Simulation summary

P63/mmc Hf(0001) on P63/mmc LiO(0001)
functional: r2SCAN+rVV10
remark: this method failed a lab check: work of separation
work of interfacial separation: 10.8 J m⁻²

CdZnTe2(001) [zincblende (100)] deposited on Ge(100)
functional: r2SCAN+rVV10
work of interfacial separation: 0.898 J m⁻²
shortest interfacial contact distance: 2.38 Å
interfacial dipole: -0.226 eV

Ni3S2(10-11) deposited on NbPd3(001)
functional: r2SCAN+rVV10
work of interfacial separation: 3.31 J m⁻²
shortest interfacial contact distance: 2.37 Å
contact potential difference Φ(Ni3S2) − Φ(NbPd3): -0.0694 eV

Ni2In3(0001) deposited on MgB2(10-11)
functional: r2SCAN+rVV10
work of interfacial separation: 1.64 J m⁻²
shortest interfacial contact distance: 2.12 Å
contact potential difference Φ(Ni2In3) − Φ(MgB2): 0.767 eV

NbSe2(0001) deposited on TiN(100)
functional: r2SCAN+rVV10
work of interfacial separation: 1.50 J m⁻²
shortest interfacial contact distance: 2.68 Å
contact potential difference Φ(NbSe2) − Φ(TiN): 2.93 eV

LuRh2(100) deposited on MgCN2(01-12)
functional: r2SCAN+rVV10
remark: this method failed a lab check: work of separation
work of interfacial separation: 1.19 J m⁻²

TiSi(110) deposited on V3B2(110)
functional: r2SCAN+rVV10
work of interfacial separation: 4.24 J m⁻²
shortest interfacial contact distance: 2.07 Å
contact potential difference Φ(TiSi) − Φ(V3B2): -1.23 eV

Ag(111) deposited on WB2(10-12)
functional: r2SCAN+rVV10
work of interfacial separation: 2.33 J m⁻²
shortest interfacial contact distance: 2.24 Å
contact potential difference Φ(Ag) − Φ(WB2): -0.307 eV

In2Si2O7(110) deposited on Hf2N2S(01-11)
functional: r2SCAN+rVV10
work of interfacial separation: 1.70 J m⁻²
shortest interfacial contact distance: 2.08 Å
interfacial dipole: -0.499 eV

I41/amd YPO4(110) on R-3m YOF(0001)
functional: r2SCAN+rVV10
work of interfacial separation: 0.649 J m⁻²
shortest interfacial contact distance: 2.15 Å
interfacial dipole: 1.09 eV

LaZn(110) deposited on Au(111), lattice match 2
functional: r2SCAN+rVV10
work of interfacial separation: 2.61 J m⁻²
shortest interfacial contact distance: 2.47 Å
contact potential difference Φ(LaZn) − Φ(Au): -2.04 eV

CoSi(110) deposited on cubic CdSe(110), lattice match 3
functional: r2SCAN+rVV10
remark: this method failed a lab check: work of separation
work of interfacial separation: 0.841 J m⁻²

NbIr(110) deposited on HfN(100)
functional: r2SCAN+rVV10
work of interfacial separation: 3.37 J m⁻²
shortest interfacial contact distance: 2.19 Å
contact potential difference Φ(NbIr) − Φ(HfN): 2.54 eV

Ag2SO4(001) deposited on Mg3Nb6O11(0001)
functional: r2SCAN+rVV10
work of interfacial separation: 1.78 J m⁻²
shortest interfacial contact distance: 1.94 Å
interfacial dipole: 2.78 eV

Ag2O3(010) deposited on Si(100)
functional: r2SCAN+rVV10
work of interfacial separation: 7.84 J m⁻²
shortest interfacial contact distance: 1.60 Å
interfacial dipole: 1.39 eV

YZn(100) deposited on CaGeN2(001)
functional: r2SCAN+rVV10
remark: this method failed a lab check: work of separation
work of interfacial separation: 2.78 J m⁻²

HfTe2(0001) deposited on SrZn2P2(0001)
functional: r2SCAN+rVV10
remark: this method failed a lab check: work of separation
work of interfacial separation: 0.538 J m⁻²

I41/amd Zr9S2(101) on Fm-3m Cu(110), fit 2
functional: r2SCAN+rVV10
work of interfacial separation: 3.33 J m⁻²
shortest interfacial contact distance: 2.55 Å
contact potential difference Φ(Zr9S2) − Φ(Cu): -0.995 eV

Rh(111) on Li3PO4(110) (lithiophosphate structure)
functional: r2SCAN+rVV10
remark: this method failed a lab check: a work of adhesion's change between two substrates
work of separation (WoS): 0.740 J m⁻²
W_adh (upper limit 2 × metal surface energy): 0.744 J m⁻²
angle of contact: 136 °

SrO2(001) deposited on Zn3P2(001)
functional: r2SCAN+rVV10
work of interfacial separation: 0.456 J m⁻²
shortest interfacial contact distance: 2.06 Å
interfacial dipole: -0.913 eV

CuInS2(103) deposited on Cs2S(100)
functional: r2SCAN+rVV10
work of interfacial separation: 0.791 J m⁻²
shortest interfacial contact distance: 2.44 Å
interfacial dipole: 3.31 eV

Ag(001) on SnO2(101) (rutile structure)
functional: r2SCAN+rVV10
remark: this method failed a lab check: a work of adhesion's change between two substrates
work of separation (WoS): 1.37 J m⁻²
W_adh (upper limit 2 × metal surface energy): 1.37 J m⁻²
angle of contact: 86.5 °

Hf2Te(100) deposited on Ru(10-11)
functional: r2SCAN+rVV10
work of interfacial separation: 3.61 J m⁻²
shortest interfacial contact distance: 2.49 Å
contact potential difference Φ(Hf2Te) − Φ(Ru): -0.881 eV

F-43m BeS(110) on Fd-3m Y2Ti2O7(110)
functional: r2SCAN+rVV10
work of interfacial separation: 1.03 J m⁻²
shortest interfacial contact distance: 1.57 Å
interfacial dipole: 1.55 eV